HSE06 run on AuSn (Pnma, no. 62), (100) surface, 4.3 Å film (remark: doubtful: it includes the strain energy of another functional's geometry) finished: surface formation energy = 0.6 J/m^2
HSE06 run on Ag3Cu (P4/nmm, no. 129), (100) surface, 5.7 Å film (remark: doubtful: it includes the strain energy of another functional's geometry) finished: surface formation energy = 1.0 J/m^2
r²SCAN run on Si4C (R-3m, no. 166), (11-20) surface, 5.2 Å film finished: surface formation energy = 1.1 J/m^2
r²SCAN+SOC run on Ti5WZn2 (I4/mmm, no. 139), (100) surface, 4.5 Å film (remark: doubtful: it includes the strain energy of another functional's geometry) finished: surface formation energy = 2.0 J/m^2